Compound, Case, Method, Remark, Result
bare Al(111), "ordered monolayer of the alkyne C14H26 (R-C≡CH → RCC* + ½ H2, R = dodecyl), 4.15 molecules per nm², 2 per cell", BEEF-vdW on rev-vdW-DF2 geometries, not checked against measurements, work function Φ of the uncoated substrate 4.27 eV
cyclo-C(CH₂O)CHCHCHCH adsorbed on Ir(100), -, r2SCAN+rVV10//rev-vdW-DF2, the same calculation in rev-vdW-DF2 missed its lab check, "ΔEf (vs. H₂O(g), CH₄(g), H₂(g)) 4.49 eV"
GaF₃ (011̄2) facet at its site of sixfold coordination, "reaction GaBr2* + F* + SiBr4(g) → GaBr3* + SiFBr3(g) at a top Ga atom (originally bonded to 6 F), 2.01 nm² cell", r2SCAN+rVV10, not checked against measurements; a state may be metastable, ligand uptake energy (negative = exothermic) 0.18 eV
"SiO₂ (amorphous, dried, strained and exposed Si, free OH: 1.4/nm²)", "C atom (in C2H6N; bonded to 3 H and N; one of 2 alike) of reacted Ta(NMe2)5 (split into C8H24N4Ta (on O) and C2H6N (on Si)), coverage 0.69 per nm²", HSE06 ΔSCF on r2SCAN+rVV10 geometries, "not checked against measurements; one small patch, and a learned potential made the glass; the surface is metastable, as it has a lower form; other products may be lower", core-level C 1s binding-energy shift relative to C bonded to 3 H and N in gaseous Ta(NMe2)5 0.92 eV